At the DFT-PBEsol level, Rh4CuAl5 (space group P4/mmm) (+1.2% biaxial strain in the (001) plane) shows an E_strain of 3.632 meV atom⁻¹ and a mean biaxial stress (tension positive) of 3.701 GPa.